DFT results

Calculations on the reaction MoO2Br2 → MoO2Br* + Br* on clean W(110) surface (surface cell area 1.13 nm²) with RPBE//r2SCAN+rVV10 (remark: r2SCAN+rVV10 missed its lab check on barriers; a higher saddle may lie on the way; the saddle may be that of another motion) yield an ETS − E(separated reactants) of -3.29 eV and a largest barrier from a minimum on the path itself of 0.10 eV. Calculations on the reaction O-H* + HfCl4 → O-HfCl3* + HCl at a full inhibitor layer of benzoic acid (bound by PhCOOH + OH* → C7H5O2* + H2O; 5.0 per nm²) on amorphous HfO2 surface bearing 6.7 OH groups per nm² (surface cell area 1.19 nm²) with r2SCAN+rVV10 (remark: not checked against measurements; from a constrained structure, not a true saddle; one patch of a glass that a learned potential made) yield an ETS − E(separated reactants) of 3.46 eV, a transition-state energy relative to the adsorbed state of 3.89 eV and an inhibitor-induced shift in transition-state energy (inhibited minus uninhibited surface, each at its best site) of 5.11 eV. Calculations on the reaction O-H* + HfCl4 → O-HfCl3* + HCl at a full inhibitor layer of phenylphosphonic acid (bound by PhPO3H2 + OH* → PC6H6O3* + H2O; 3.4 per nm²), less one molecule per cell, on amorphous SiO2 surface bearing 4.1 OH groups per nm² (surface cell area 1.45 nm²) with ωB97M-V//r2SCAN+rVV10 (remark: not checked against measurements; one patch of a glass that a learned potential made; the slab has a lower form) yield an ETS − E(separated reactants) of -0.59 eV, a transition-state energy relative to the adsorbed state of 1.41 eV, an inhibitor-induced shift in transition-state energy (inhibited minus uninhibited surface, each at its best site) of 0.13 eV, a ΔE_rxn (separated reactants → adsorbed products) of -0.65 eV and an overall reaction energy, separated reactants to separated products of -0.83 eV. Calculations on the reaction [C5H4N]* + HfCp2Me2 → Me* + [C5H4N]Hf(C5H5)2Me* (HfCp2Me2 = bis(cyclopentadienyl)dimethylhafnium) at a full inhibitor layer of pyridine (bound by pyridine → C5H4N* + ½ H2; 4.7 per nm²) on clean Cu(111) surface (surface cell area 1.48 nm²) with optB88-vdW//r2SCAN+rVV10 (remark: not checked against measurements; from a constrained structure, not a true saddle) yield an ETS − E(separated reactants) of 4.49 eV and a transition-state energy relative to the adsorbed state of 5.26 eV. Calculations on the reaction Mo(cht)(CO)3 → C10H7MoO3* + H* (by C-H scission, on the surface's metal atoms; Mo(cht)(CO)3 = tricarbonyl(cycloheptatriene)molybdenum) at a full inhibitor layer of acetylacetone (enol) (bound by Hacac → C5H7O2* + ½ H2; 3.4 per nm²), less one molecule per cell, on clean (100)-oriented TiN surface (surface cell area 1.78 nm²) with rev-vdW-DF2//r2SCAN+rVV10 (remark: not checked against measurements; an unconfirmed saddle) yield an ETS − E(separated reactants) of 1.86 eV, a transition-state energy relative to the adsorbed state of 2.10 eV and an inhibitor-induced shift in transition-state energy (inhibited minus uninhibited surface, each at its best site) of 2.02 eV. With r2SCAN+rVV10, we obtain for the reaction Si(NCO)4 → Si(NCO)3* + NCO* at a full inhibitor layer of (dimethylamino)trimethylsilane (bound by SiMe3(NMe2) → SiC5H14N* + ½ H2; 1.9 per nm²), less one molecule per cell, on bare Ru(0001) (1.57 nm² cell) (remark: not checked against measurements; an unconfirmed saddle) an ETS − E(separated reactants) of -2.11 eV, a transition-state energy relative to the adsorbed state of 1.52 eV and an inhibitor-induced shift in transition-state energy (inhibited minus uninhibited surface, each at its best site) of -0.24 eV.